{"compound": "amorphous InGaZnO4", "system": "Zn atom (bonded to 4 O; 2.60 Å from the defect) at interstitial H (charge -1; as a hydroxyl; nearest metals Ga at 2.6 Å, Zn at 2.6 Å, Zn at 2.7 Å, In at 3.0 Å and Ga at 3.2 Å)", "method": "r2SCAN", "remark": "not checked against measurements; a learned potential made the glass; it may ionize in a larger cell; metals trap two of the electrons, and in HSE06 such forms are almost never as stable as charge +1; includes a lasting rearrangement of the glass; without the cell's charged background, about 0.2 eV higher per unit of positive charge; with the core hole its sign may differ", "Zn 1s BE shift (initial state only) vs. mean Zn BE of the defect-free film [eV]": -0.19, "initial-state Zn 1s core-level binding energy shift relative to the same atom in the defect-free structure [eV]": -0.09}
{"compound": "amorphous 1:3:6 indium-gallium-zinc oxide", "system": "Zn atom (bonded to 4 O; 3.54 Å from the defect) at an O vacancy (charge 0; the missing O was bonded to 1 Ga and 3 Zn; nearest metals Zn at 1.5 Å, Zn at 1.6 Å, Zn at 1.9 Å, Ga at 2.6 Å and Zn at 3.1 Å)", "method": "r2SCAN", "remark": "not checked against measurements; a learned potential made the glass; includes a lasting rearrangement of the glass; with the core hole its sign may differ", "Zn 1s BE shift (initial state only) vs. mean Zn BE of the defect-free film [eV]": 0.03, "initial-state Zn 1s core-level binding energy shift relative to the same atom in the defect-free structure [eV]": 0.48}
{"compound": "amorphous 2:1:1 indium-gallium-zinc oxide", "system": "Zn atom (with a share of the trapped electrons; neighbours O at 2.00, 2.00 and 2.02 Å; nearest metal In at 2.85 Å; 1.43 Å from the defect) at an O vacancy (charge 0; the missing O was bonded to 2 In, 1 Ga and 1 Zn; nearest metals Zn at 1.4 Å, In at 2.3 Å, In at 2.4 Å, Ga at 2.4 Å and Zn at 3.5 Å)", "method": "r2SCAN", "remark": "not checked against measurements; a learned potential made the glass; it may ionize in a larger cell; with the core hole its sign may differ", "Zn 1s BE shift (initial state only) vs. mean Zn BE of the defect-free film [eV]": 0.86, "initial-state Zn 1s core-level binding energy shift relative to the same atom in the defect-free structure [eV]": 1.14}
{"compound": "amorphous In-Zn oxide (In:Zn = 1:3)", "system": "Zn atom (bonded to 4 O; 3.82 Å from the defect) at interstitial H (charge +1; as a hydroxyl; nearest metals Zn at 2.3 Å, Zn at 2.4 Å, Zn at 2.4 Å, Zn at 2.6 Å and Zn at 2.6 Å)", "method": "r2SCAN", "remark": "not checked against measurements; a learned potential made the glass; without the cell's charged background, about 0.2 eV higher per unit of positive charge; with the core hole its sign may differ", "Zn 1s BE shift (initial state only) vs. mean Zn BE of the defect-free film [eV]": 0.13, "initial-state Zn 1s core-level binding energy shift relative to the same atom in the defect-free structure [eV]": -0.01}
{"compound": "amorphous In-Ga-Zn oxide (In:Ga:Zn = 1:1:2)", "system": "Zn atom (bonded to 4 O; 3.55 Å from the defect) at an O vacancy holding one H (charge -1; as H on metal; the missing O was bonded to 2 In and 2 Zn; nearest metals In at 1.7 Å, Zn at 1.9 Å, Zn at 2.0 Å, Zn at 2.6 Å and Zn at 3.3 Å)", "method": "r2SCAN", "remark": "not checked against measurements; a learned potential made the glass; it may ionize in a larger cell; metals trap two of the electrons, and in HSE06 such forms are almost never as stable as charge +1; includes a lasting rearrangement of the glass; without the cell's charged background, about 0.2 eV higher per unit of positive charge; with the core hole its sign may differ", "Zn 1s BE shift (initial state only) vs. mean Zn BE of the defect-free film [eV]": 0.18, "initial-state Zn 1s core-level binding energy shift relative to the same atom in the defect-free structure [eV]": 0.07}
{"compound": "amorphous ternary oxide containing indium and zinc in a mole ratio of 1 to 2", "system": "Zn atom (bonded to 4 O; to 5 O without the defect; 3.31 Å from the defect) at an O vacancy holding one H (charge -1; as H on metal; the missing O was bonded to 2 In and 2 Zn; nearest metals Zn at 1.9 Å, Zn at 2.0 Å, In at 2.2 Å, In at 2.4 Å and Zn at 3.3 Å)", "method": "r2SCAN", "remark": "not checked against measurements; a learned potential made the glass; it may ionize in a larger cell; metals trap two of the electrons, and in HSE06 such forms are almost never as stable as charge +1; without the cell's charged background, about 0.2 eV higher per unit of positive charge; with the core hole its sign may differ", "Zn 1s BE shift (initial state only) vs. mean Zn BE of the defect-free film [eV]": 0.18, "initial-state Zn 1s core-level binding energy shift relative to the same atom in the defect-free structure [eV]": 0.18}
{"compound": "amorphous 5:1:6 indium-gallium-zinc oxide", "system": "Zn atom (neighbours O at 2.02, 2.06, 2.06, 2.11 and 2.12 Å; nearest metal Zn at 2.81 Å), pristine, quenched model 3", "method": "r2SCAN", "remark": "not checked against measurements; a learned potential made the glass", "Zn 1s BE shift (initial state only) vs. mean Zn BE of the defect-free film [eV]": -0.15}